Calculated properties

Formula & Symmetry & Method & Remark & Result \\
\hline
tetragonal VMn2Sn & P4/mmm, #123 & DFT-PBEsol & doubtful & density of states within about 0.2 eV of the Fermi level 0.716 states/eV per atom; mean Fermi velocity 2.774 10⁵ m/s; spin polarisation near the Fermi level -12.72 %; largest spin moment on one atom 1.916 μB \\
tetragonal Mn8Cr & I4/mmm, #139 & DFT-PBEsol & - & density of states within about 0.2 eV of the Fermi level 1.782 states/eV per atom; spin polarisation near the Fermi level 31.49 %; largest spin moment on one atom 0.974 μB \\